Calculated properties

At the HSE06 hybrid DFT level, Sc on Al's site next to a vacancy of N in wurtzite AlN in P63mc (charge -1, spin 1, about Cs symmetry, nucleus: N with 4 Al at 1.87 to 1.93 Å, 3.56 Å from the atom with the most spin, mean of 4 alike) shows an isotropic ¹⁴N hyperfine coupling a of 11.3 MHz, an axial ¹⁴N hyperfine coupling b (A∥ = a + 2b) of 1.20 MHz, a quadrupole coupling eQVzz/h of ¹⁴N of -0.17 MHz, a field-gradient asymmetry η of 0.49, a net spin on the atom (in its Voronoi cell) of 0.056 electrons and a net s spin on the atom (in its PAW sphere) of 0.008 electrons.